Simulation summary

Q: What does PBEsol give for Rb2TlPO4 (Imm2) (on the lattice of K2TlPO4)?
A: The onset of strong absorption (10 per μm) is 4.181 eV, the reflectance at 589 nm is 10.74 %, the refractive index at 589 nm is 1.975, the extinction coefficient at 589 nm is 0.000, the refractive index at 193 nm is 1.860 and the extinction coefficient at 193 nm is 1.065.